1T-TaSe<sub>2</sub> (P-3m1) was studied in rev-vdW-DF2, where its net magnetic moment μ equals 0.0 Bohr magnetons per atom.
Within r2SCAN, orthorhombic Y<sub>2</sub>Rh<sub>3</sub>Sn<sub>5</sub> (Ibam) is found to have a net magnetic moment μ of 0.0 Bohr magnetons per atom.